| compound | space group | theory | result |
|---|---|---|---|
| Ba8Ag2Ge | Cm, monoclinic | DFT-r2SCAN | mean Bader atomic volume of barium 47.2 Å³; mean Bader atomic volume of silver 55.7 Å³; mean Bader atomic volume of germanium 52.2 Å³ |
| Ta8Al7 | P42/mnm, tetragonal | DFT-r2SCAN | mean Bader atomic volume of tantalum 19.1 Å³; mean Bader atomic volume of aluminum 14.4 Å³ |
| BaSrZnTe3 | Pnma, orthorhombic | r2SCAN+rVV10 | mean Bader atomic volume of barium 29.0 Å³; mean Bader atomic volume of strontium 20.9 Å³; mean Bader atomic volume of zinc 16.3 Å³; mean Bader atomic volume of tellurium 46.1 Å³ |
| La6Co2Cu | Immm | DFT-r2SCAN | mean Bader atomic volume of lanthanum 28.6 Å³; mean Bader atomic volume of cobalt 22.0 Å³; mean Bader atomic volume of copper 31.3 Å³ |
| SrPbU2O8 | R-3m | DFT-r2SCAN | mean Bader atomic volume of strontium 15.7 Å³; mean Bader atomic volume of lead 19.7 Å³; mean Bader atomic volume of uranium 13.9 Å³; mean Bader atomic volume of oxygen 12.9 Å³ |
| C14H16N2O6 | P21/c, monoclinic | r2SCAN+rVV10 | mean Bader atomic volume of carbon 8.3 Å³; mean Bader atomic volume of hydrogen 5.6 Å³; mean Bader atomic volume of oxygen 16.7 Å³; mean Bader atomic volume of nitrogen 13.6 Å³ |
| ZnZrF6 | R-3, rhombohedral | DFT-r2SCAN | mean Bader atomic volume of zinc 8.4 Å³; mean Bader atomic volume of zirconium 9.9 Å³; mean Bader atomic volume of fluorine 15.9 Å³ |
| Rb3Ca2I2Cl5 | I4/mmm | r2SCAN+rVV10 | mean Bader atomic volume of rubidium 30.3 Å³; mean Bader atomic volume of calcium 12.7 Å³; mean Bader atomic volume of iodine 60.2 Å³; mean Bader atomic volume of chlorine 34.3 Å³ |
| La3Sb2Te | P-3m1, trigonal | r2SCAN+rVV10 | mean Bader atomic volume of lanthanum 24.6 Å³; mean Bader atomic volume of antimony 44.5 Å³; mean Bader atomic volume of tellurium 44.3 Å³ |
| trigonal SrGe2 | - | DFT-r2SCAN | mean Bader atomic volume of strontium 20.1 Å³; mean Bader atomic volume of germanium 28.0 Å³ |
| AuPO4 | C2/c, monoclinic | DFT-r2SCAN | mean Bader atomic volume of gold 19.2 Å³; mean Bader atomic volume of phosphorus 2.8 Å³; mean Bader atomic volume of oxygen 15.4 Å³ |
| Sc6NiAg2 | Amm2, orthorhombic | DFT-r2SCAN | mean Bader atomic volume of scandium 14.8 Å³; mean Bader atomic volume of nickel 31.1 Å³; mean Bader atomic volume of silver 34.7 Å³ |
| BaSr2Mg | I4/mmm | DFT-r2SCAN | mean Bader atomic volume of barium 41.3 Å³; mean Bader atomic volume of strontium 49.6 Å³; mean Bader atomic volume of magnesium 56.5 Å³ |
| In4Ga5Bi | Pmmn, orthorhombic | DFT-r2SCAN | mean Bader atomic volume of indium 24.7 Å³; mean Bader atomic volume of gallium 20.9 Å³; mean Bader atomic volume of bismuth 32.9 Å³ |
| RuSi | P21/c, monoclinic | DFT-r2SCAN | mean Bader atomic volume of ruthenium 15.5 Å³; mean Bader atomic volume of silicon 10.3 Å³ |
| Y4AuC2Sb | P-6m2, hexagonal | DFT-r2SCAN | mean Bader atomic volume of yttrium 15.2 Å³; mean Bader atomic volume of gold 31.1 Å³; mean Bader atomic volume of carbon 20.9 Å³; mean Bader atomic volume of antimony 36.7 Å³ |
| Y2MgSe4 | Pnma, orthorhombic | r2SCAN+rVV10 | mean Bader atomic volume of yttrium 15.3 Å³; mean Bader atomic volume of magnesium 6.8 Å³; mean Bader atomic volume of selenium 39.3 Å³ |
| SrNiGe2 | R-3m, rhombohedral | DFT-r2SCAN | mean Bader atomic volume of strontium 19.6 Å³; mean Bader atomic volume of nickel 15.9 Å³; mean Bader atomic volume of germanium 22.7 Å³ |
| Ti2IrCu | P4/mmm, tetragonal | DFT-r2SCAN | mean Bader atomic volume of titanium 9.8 Å³; mean Bader atomic volume of iridium 23.1 Å³; mean Bader atomic volume of copper 15.7 Å³ |
| BaPdZn3 | Pm-3m, cubic | DFT-r2SCAN | mean Bader atomic volume of barium 28.6 Å³; mean Bader atomic volume of palladium 23.2 Å³; mean Bader atomic volume of zinc 21.7 Å³ |
| CdGeO3 | C2/c, monoclinic | DFT-r2SCAN | mean Bader atomic volume of cadmium 14.2 Å³; mean Bader atomic volume of germanium 8.1 Å³; mean Bader atomic volume of oxygen 14.3 Å³ |
| Sr3InGaSi2 | Imm2, orthorhombic | DFT-r2SCAN | mean Bader atomic volume of strontium 21.7 Å³; mean Bader atomic volume of indium 31.3 Å³; mean Bader atomic volume of gallium 26.4 Å³; mean Bader atomic volume of silicon 38.5 Å³ |
| Ta3S4 | P63/m | DFT-r2SCAN | mean Bader atomic volume of tantalum 13.2 Å³; mean Bader atomic volume of sulfur 21.9 Å³ |
| CsCl-type LaTl | Pm-3m | DFT-r2SCAN | mean Bader atomic volume of lanthanum 26.4 Å³; mean Bader atomic volume of thallium 36.6 Å³ |